1. pristine W(110), reaction Hf(OiPr)4 → Hf(OiPr)3* + OiPr* (Hf(OiPr)4 = tetraisopropoxohafnium) at a full inhibitor layer of butanethiol (bound by BuSH → C4H9S* + ½ H2; 6.1 per nm²), 1.48 nm² slab cell, gas phase at 10 Pa: transition-state theory on optB88-vdW//r2SCAN+rVV10 (remark: not checked against measurements; a structure isn't fully relaxed; from a constrained structure, not a true saddle; the final products' energy is unknown; with estimated vibrations) log10 of the net turnover frequency in s⁻¹ at 150 °C, neglecting competing reactions -103.1, log10 of the net turnover frequency in s⁻¹ at 250 °C, neglecting competing reactions -84.5, log10 of the net turnover frequency in s⁻¹ at 350 °C, neglecting competing reactions -71.8
2. pristine Ru(0001), reaction NiCp2 → C10H9Ni* + H* (by C-H scission; NiCp2 = bis(cyclopentadienyl)nickel) at a full inhibitor layer of aniline (bound by aniline → C6H6N* + ½ H2; 1.9 per nm²), 1.57 nm² periodic slab model: r2SCAN+rVV10 transition-state Bader charge of the reacting Ru atom 0.10 e, transition-state Bader charge of the reacting C atom -0.28 e, transition-state Bader charge of the reacting H atom -0.03 e
3. amorphous Al₂O₃ surface with 7.2 F atoms per nm², reaction F* + Hf(NEtMe)4 → NEtMe* + HfF(NEtMe)3 (Hf(NEtMe)4 = tetrakis(ethylmethylamido)hafnium), 2.22 nm² slab cell, gas phase at 10 Pa: transition-state theory on HSE06-D3(BJ)//r2SCAN+rVV10 (remark: r2SCAN+rVV10 missed its lab check on sticking probabilities; a lower path may exist; includes a rearrangement of the surface; one patch of a glass that a learned potential made; the saddle may be that of another motion; the slab has a lower form; with estimated vibrations) log10 of the net turnover frequency in s⁻¹ at 150 °C, neglecting competing reactions -18.0, log10 of the net turnover frequency in s⁻¹ at 250 °C, neglecting competing reactions -12.1, log10 of the net turnover frequency in s⁻¹ at 350 °C, neglecting competing reactions -8.1, log10 of the net turnover frequency in s⁻¹ at 450 °C, neglecting competing reactions -6.2
4. hydroxylated wurtzite ZnO(0001) (5.6 bridging OH/nm²), reaction Ru(tmm)(CO)3 → RuC7H6O3* (in which the surface's O-H bond parts; Ru(tmm)(CO)3 = tricarbonyl(trimethylenemethane)ruthenium) at a full inhibitor layer of (dimethylamino)trimethylsilane (bound by SiMe3(NMe2) + H* → SiC3H9* + C2H7N; 2.8 per nm²), 1.44 nm² slab cell, gas phase at 10 Pa: transition-state theory on optB88-vdW//r2SCAN+rVV10 (remark: not checked against measurements; the polar slab has an unscreened field; the product can fall back, so it assumes a further step that takes 1 s; with estimated vibrations) log10 of the net turnover frequency in s⁻¹ at 150 °C, neglecting competing reactions -29.3, log10 of the net turnover frequency in s⁻¹ at 250 °C, neglecting competing reactions -26.6, log10 of the net turnover frequency in s⁻¹ at 350 °C, neglecting competing reactions -24.8
5. hydroxylated hexagonal La2O3(0001), with 10.0 OH per nm², HfCl4 adsorbed on a full inhibitor layer of aniline (bound by aniline + OH* → C6H6N* + H2O; 3.3 per nm²), less one molecule per cell,, 1.20 nm² cell: transition-state theory on optB88-vdW//r2SCAN+rVV10 (remark: not checked against measurements; the slab has a lower form; the surface has many forms, and lower ones may exist; with estimated vibrations) Arrhenius activation energy of molecular desorption at 250 °C 1.71 eV, common logarithm of k_des in s⁻¹ for the molecularly adsorbed species leaving intact at 150 °C -1.1, common logarithm of k_des in s⁻¹ for the molecularly adsorbed species leaving intact at 250 °C 2.8, common logarithm of k_des in s⁻¹ for the molecularly adsorbed species leaving intact at 350 °C 5.4
6. a-SiO₂ with a surface OH coverage of 4.1 per nm², reaction O-H* + CoCp(CO)2 → O-Co(CO)2* + CpH (CoCp(CO)2 = dicarbonyl(cyclopentadienyl)cobalt) at a full inhibitor layer of acetic acid (bound by AcOH + OH* → C2H3O2* + H2O; 3.4 per nm²), less one molecule per cell,, 1.45 nm² slab cell, gas phase at 10 Pa: transition-state theory on optB88-vdW//r2SCAN+rVV10 (remark: not checked against measurements; one patch of a glass that a learned potential made; the slab has a lower form; with estimated vibrations) log10 of the net turnover frequency in s⁻¹ at 150 °C, neglecting competing reactions -14.3, log10 of the net turnover frequency in s⁻¹ at 250 °C, neglecting competing reactions -11.7, log10 of the net turnover frequency in s⁻¹ at 350 °C, neglecting competing reactions -9.8
7. amorphous HfO2 with 6.7 OH per nm², carrying the product of O-H* + MoCp2H2 → O-MoH(C5H5)2* + H2, H2 adsorbed, 1.19 nm² cell, gas at 10 Pa: transition-state theory on HSE06-D3(BJ)//r2SCAN+rVV10 (remark: not checked against measurements; one patch of a glass that a learned potential made; the reference surface relaxed to a lower form) log10(θ) at adsorption-desorption equilibrium for the intact molecule, 250 °C, reactions ignored -7.6
8. pristine Cu(111), RuO4 adsorbed on a full inhibitor layer of thiophene (bound by thiophene → C4H3S* + ½ H2; 4.7 per nm²), 1.48 nm² periodic slab model: optB88-vdW//r2SCAN+rVV10 (remark: not checked against measurements; it binds more strongly between the inhibitors; the adsorbed precursor is ionized, so this holds only at about one per cell) molecular adsorption energy (negative if bound) -0.95 eV